DFT results

We ran r2SCAN ΔSCF on r2SCAN+rVV10 geometries on a B atom (in B2H5; bonded to 4 H and B) of the adsorbed product of the step Si-H* + B2H6 → Si-B2H5* + H2 on H–Si(100)(2×1) with one Si–H bond per dimer atom (adsorbed at an areal density of 0.85/nm²) (remark: not checked against measurements; the product may have lower forms) and found that its B 1s BE shift due to initial-state effects (ref. B bound to 4 H and B in B2H6 vapour) is 0.30 eV.
We ran LAK on r2SCAN geometries on a Ga atom (bonded to 5 O at 1.84 to 2.16 Å) in In-Ga-Zn oxide (amorphous, 2:2:1 metal atomic ratio) (no defects, quench #7) (remark: such values missed their lab check; a learned potential made the glass) and found that its gallium-71 quadrupolar coupling C_Q is 13.8 MHz.